Simulation summary

With EAM (force field), we obtain for Ti2TaMo3 in #65 (+2% biaxial strain parallel to (001)) a strain energy of 13.39 meV/atom and a ⟨σ_∥⟩ (tension positive) of 6.222 GPa.